- HfWO5 (Pmc2_1, No. 26), neutral W antisite on the Hf site, 28-atom cell, from the pure elements: DFT (PBEsol) formation enthalpy 5.09 eV
- In3AlGa2P3As3 (P31m, No. 157), neutral P antisite on the As site (next to 1 Al and 3 In), 36-atom cell, from the pure elements: PET-OMat-S+D3(BJ) (machine-learned potential) formation enthalpy -0.26 eV
- wurtzite AlN (P63mc), neutral N interstitial, 36-atom cell, N-rich: PBE+D3(BJ) (remark: doubtful: it includes the strain energy of another functional's geometry) formation enthalpy 4.72 eV
- 2H-MoS2 (P63/mmc), neutral S vacancy, 24-atom cell, S-rich: PET-OMat-S+D3(BJ) (machine-learned potential) formation enthalpy 3.39 eV
- KAgGeF6 (F-43m, No. 216), neutral missing Ge atom, 36-atom cell, from the pure elements: DFT (PBE) formation enthalpy 9.26 eV
- ordered W0.25Mo0.75Se2 (Pmm2, No. 25), neutral missing Se atom (site 1 of 4), 24-atom cell, from the pure elements: DFT (r2SCAN) (remark: doubtful: it includes the strain energy of another functional's geometry) formation enthalpy 2.86 eV
- GaAl2Sb3 (P3m1, No. 156), neutral missing Sb atom (next to 3 Al and 1 Ga), 24-atom cell, from the pure elements: DFT (PBE) formation enthalpy 3.10 eV
- InAl4P5 (Cm), neutral Al vacancy (site 2 of 4), 30-atom cell, from the pure elements: DFT (PBE) (remark: doubtful) formation enthalpy 5.03 eV
- ordered W0.5Mo0.5SeTe (P-6m2, No. 187), neutral missing W atom, 24-atom cell, from the pure elements: rev-vdW-DF2 formation enthalpy 4.37 eV
- ordered Ta0.875Nb0.125 (Im-3m, No. 229), neutral missing Nb atom, 32-atom cell, Ta-rich: DFT (PBE) formation enthalpy 3.01 eV
- laitakarite (Bi4Se3), neutral Se antisite on the Bi site (next to 3 Bi and 3 Se), 28-atom cell, Se-rich: PET-OMat-S+D3(BJ) (machine-learned potential) formation enthalpy -0.90 eV
- In4AsPO10 (P1), neutral O vacancy (site 5 of 10), 32-atom cell, from the pure elements: vdW-DF2 (remark: doubtful: it includes the strain energy of another functional's geometry) formation enthalpy 1.72 eV
- alpha-Si3N4 (P31c), neutral Si vacancy (site 2 of 2), 28-atom cell, N-rich: PET-OMat-S (machine-learned potential) (remark: doubtful: the cell, or its vacuum, may be too small for this result) formation enthalpy 8.21 eV
- Ti2Pt2AlAs (Pmn2_1, No. 31), neutral Al antisite on the Ti site (next to 2 Al, 3 As, 6 Pt and 4 Ti), 24-atom cell, from the pure elements: MACE-MPA-0 (machine-learned potential) formation enthalpy 1.62 eV
- TiSi (Cmmm, No. 65), neutral Ti antisite on the Si site, 32-atom cell, Si-rich: DFT (PBEsol) formation enthalpy 1.79 eV
- InGaAl5As7 (P1), neutral As vacancy (site 3 of 7), 28-atom cell, from the pure elements: MACE-MPA-0 (machine-learned potential) formation enthalpy 2.27 eV
- D019 ZrNi3, neutral missing Zr atom, 24-atom cell, Ni-rich: r²SCAN+rVV10 (remark: doubtful: it includes the strain energy of another functional's geometry) formation enthalpy 3.75 eV
- α-B (R-3m), neutral B vacancy (7-fold site), 48-atom cell, from the pure elements: WC (remark: doubtful: it includes the strain energy of another functional's geometry) formation enthalpy 3.22 eV
- Ruddlesden–Popper Ba3Zr2O7, neutral missing Zr atom, 24-atom cell, from the pure elements: DFT (PBE) formation enthalpy 15.61 eV
- SnPtS4 (P2/m, No. 10), neutral S antisite on the Pt site, under -2.25% of biaxial strain in the (001) plane ({10-10} on the underlying hexagonal axes), 24-atom cell, from the pure elements: PBE+D3(BJ) formation enthalpy 2.10 eV
- ordered Sc0.5In0.5N (R-3m, No. 166), neutral missing Sc atom, 28-atom cell, from the pure elements: DFT (PBE) (remark: doubtful: it includes the strain energy of another functional's geometry) formation enthalpy 8.51 eV
- wurtzite CdSe (P63mc), neutral Se vacancy, 36-atom cell, Cd-rich: DFT (PBEsol) formation enthalpy 1.51 eV
- TiN, neutral missing Ti atom, 32-atom cell, Ti-rich: WC (remark: doubtful: it includes the strain energy of another functional's geometry) formation enthalpy 4.24 eV
- MgRuN2 (R3m), neutral Mg vacancy, 28-atom cell, from the pure elements: DFT (PBE) formation enthalpy 2.93 eV
- EuGe2-type CaSi2 (P-3m1, No. 164), neutral C in an interstitial position, 27-atom cell, Ca-rich: AM05 (remark: doubtful: it includes the strain energy of another functional's geometry) formation enthalpy 1.88 eV
- Sn2GeSiO8 (C2), neutral Ge interstitial, 24-atom cell, from the pure elements: WC (remark: doubtful: it includes the strain energy of another functional's geometry) formation enthalpy 0.83 eV
- ordered TiGe0.25Si1.75 (C2, No. 5), neutral Ge antisite on the Ti site (site 1 of 3), 24-atom cell, from the pure elements: DFT (PBEsol) formation enthalpy 4.33 eV
- ZrMoSe4 (P-6m2), neutral Zr-on-Mo antisite, 24-atom cell, from the pure elements: DFT (LDA) (remark: doubtful: it includes the strain energy of another functional's geometry) formation enthalpy -1.80 eV
- ordered Mg0.4Hg0.2Zn0.4Te (Cm, No. 8), neutral Mg antisite on the Te site (site 1 of 5), 30-atom cell, from the pure elements: DFT (LDA) (remark: doubtful: it includes the strain energy of another functional's geometry) formation enthalpy 2.74 eV
- ThCr2Si2-type BaPd2As2 (I4/mmm), neutral B interstitial, 25-atom cell, from the pure elements: DFT (r2SCAN) (remark: doubtful: it includes the strain energy of another functional's geometry) formation enthalpy 0.84 eV
- CaSeO4 (I41/a), neutral Ca vacancy, 24-atom cell, from the pure elements: DFT (LDA) (remark: doubtful: it includes the strain energy of another functional's geometry) formation enthalpy 11.95 eV
- beta-GaN, neutral missing N atom, 32-atom cell, N-rich: MACE-MPA-0 (machine-learned potential) formation enthalpy 3.40 eV